Calculated properties

Task: estimate the r2SCAN result for Rb3Fe4F13 [I4/mmm].
Answer: magnetization M 0.00 μB per atom

Q: What does r2SCAN+rVV10 give for CsTlO [C2/m]?
A: The magnetization M is 0.00 μB per atom.

Task: estimate the r2SCAN+rVV10 result for MgCoSe2 [R3m].
Answer: magnetization M 0.00 μB per atom

Task: estimate the r2SCAN+U result for monoclinic Ni$_{5}$O$_{6}$ [Cm, #8].
Answer: magnetization M 0.00 μB per atom

Task: estimate the r2SCAN result for orthorhombic Y$_{3}$Ir$_{4}$Ga$_{4}$ [Immm, #71].
Answer: magnetization M 0.00 μB per atom

Task: estimate the r2SCAN result for monoclinic K$_{2}$CoBr$_{4}$ [P2$_{1}$/m, #11].
Answer: magnetization M 0.00 μB per atom

Task: estimate the r2SCAN+rVV10 result for Ba(OH)2 [P63mc].
Answer: magnetization M 0.00 μB per atom

Task: estimate the PBE result for orthorhombic KCaSb [Pnma, #62].
Answer: magnetization M 0.00 μB per atom

Q: What does r2SCAN+rVV10 give for monoclinic UO$_{2}$Cl [C2/m, #12]?
A: The magnetization M is 0.00 μB per atom.

Task: estimate the r2SCAN result for rhombohedral La$_{3}$Mn$_{2}$Ga$_{3}$O$_{12}$ [R3, #146] (remark: the magnetic order is undecided).
Answer: magnetization M 0.10 μB per atom

Task: estimate the r2SCAN result for cubic Mg$_{4}$Au [P2$_{1}$3, #198].
Answer: magnetization M 0.00 μB per atom

Q: What does PBE give for rhombohedral KCrS$_{2}$ (potassium chromium disulfide) [R$\bar{3}$m, #166]?
A: The magnetization M is 0.75 μB per atom.

Q: What does r2SCAN+rVV10 give for triclinic CsPbI$_{3}$ (caesium lead iodide) [P$\bar{1}$, #2]?
A: The magnetization M is 0.00 μB per atom.

Q: What does r2SCAN+U+rVV10 give for triclinic NiHPO$_{4}$·3H$_{2}$O [P1, #1] (remark: the magnetic order is undecided)?
A: The magnetization M is 0.12 μB per atom.

Q: What does r2SCAN give for trigonal BaSi$_{2}$S$_{5}$ [P31m, #157]?
A: The magnetization M is 0.00 μB per atom.

Task: estimate the r2SCAN result for monoclinic KLaSiS$_{4}$ [P2$_{1}$, #4].
Answer: magnetization M 0.00 μB per atom

Q: What does PBE give for half-Heusler HoPdBi (remark: 4f moments left out)?
A: The magnetization M is 0.00 μB per atom.

Q: What does r2SCANh give for rhombohedral Li$_{3}$TlO$_{2}$ [R$\bar{3}$m, #166]?
A: The magnetization M is 0.00 μB per atom.

Task: estimate the PBE result for V2WGaB5 [P-6m2].
Answer: magnetization M 0.00 μB per atom

Q: What does r2SCAN give for hexagonal LuBi (lutetium bismuthide) [P6$_{3}$/mmc, #194]?
A: The magnetization M is 0.00 μB per atom.

Task: estimate the PBE result for rhombohedral TaBe$_{3}$ [R$\bar{3}$m, #166].
Answer: magnetization M 0.00 μB per atom

Q: What does r2SCAN give for monoclinic SrReOF$_{4}$ [C2/c, #15]?
A: The magnetization M is 0.00 μB per atom.

Task: estimate the r2SCANh result for alpha-lead difluoride [Pnma, #62].
Answer: magnetization M 0.00 μB per atom

Task: estimate the r2SCAN result for orthorhombic Ti$_{3}$RhPd$_{2}$Si$_{3}$ [Amm2, #38].
Answer: magnetization M 0.04 μB per atom

Q: What does r2SCAN+rVV10 give for tetragonal Cs$_{2}$TcNCl$_{5}$ [I4mm, #107]?
A: The magnetization M is 0.00 μB per atom.

Q: What does r2SCAN give for LiZrIrPb [F-43m]?
A: The magnetization M is 0.00 μB per atom.

Task: estimate the r2SCAN result for rhombohedral Sr$_{4}$Ru$_{3}$O$_{12}$ [R$\bar{3}$, #148].
Answer: magnetization M 0.11 μB per atom

Q: What does r2SCAN give for tetragonal TiNbMo [I4mm, #107]?
A: The magnetization M is 0.00 μB per atom.

Task: estimate the HSE06 result for tetragonal thallium indium diselenide.
Answer: magnetization M 0.00 μB per atom

Task: estimate the r2SCAN result for tetragonal ThOsGe$_{3}$ [I4mm, #107].
Answer: magnetization M 0.00 μB per atom

Task: estimate the r2SCAN+rVV10 result for Sr3PbTe4 [P4/mmm].
Answer: magnetization M 0.00 μB per atom

Task: estimate the r2SCAN result for Sr5Fe3O10 [P4/mmm].
Answer: magnetization M 0.00 μB per atom